DFT results

Formula; Symmetry; System; Functional; Remark; Result
KV2O4; C2/m; -; DFT (PBE); -; net moment 0.43 μB/atom
CsZr2Cl9; R3m; -; r2SCAN+rVV10; -; energy of formation -2.22 eV/atom
Tl2Cd2Te3; Imm2; -; r2SCAN+rVV10; -; "density 7.35 g/cm³; energy above competing phases 12 meV/atom; cohesive energy 2.55 eV/atom"
YScCu4Si4; P4/mmm; -; DFT (PBE); -; net moment 0.00 μB/atom
ZrFe6Sn6; P6/mmm; -; DFT (PBE); -; "density 8.49 g/cm³; energy above competing phases 24 meV/atom; cohesive energy 4.28 eV/atom; states at Fermi level 0.39 per eV per atom"
ZnBe2N2; R-3m; -; HSE06 hybrid DFT; -; calculated least direct gap 2.88 eV
PbFCl-type CaBrF; -; -; DD-r2SCANH with spin-orbit coupling; -; calculated band gap 8.02 eV
Ca3Mn2NiSi3; P4/nmm; -; r2SCAN meta-GGA; -; "largest atomic moment 3.71 μB; magnetisation 0.00 T; size of the spin polarisation at Fermi level 0.0 %; lead of parallel spins over the best other order -297 meV per magnetic atom"
LaRu3Ga2; P6/mmm; -; r2SCAN meta-GGA; -; volume 17.7 Å³/atom
RbMgSb; P-6m2; -; HSEsol; -; calculated band gap 1.30 eV
NaTm(SO4)2; P21/m; -; r2SCAN meta-GGA; 4f moments left out; net moment 0.00 μB/atom
Fe2SeS; P-6m2; -; r2SCAN meta-GGA; -; "largest atomic moment 3.28 μB; magnetisation 0.00 T; size of the spin polarisation at Fermi level 0.0 %"
Rb3Mn3O2F8; Amm2; -; r2SCAN+U; the magnetic order is undecided; net moment 0.25 μB/atom
Li2TeCl6; P-31m; -; r2SCAN meta-GGA; -; Bader charge of Cl -0.62 e
HgOs3O9; P6/mmm; -; r2SCAN meta-GGA; -; energy of formation -1.00 eV/atom
PbCdOCl2; C2/m; gap: HSE06; the Bethe-Salpeter equation (on r2SCAN's bands, from HSE06's gap); -; photon energy of the first bright exciton (counted from HSE06's gap) 3.65 eV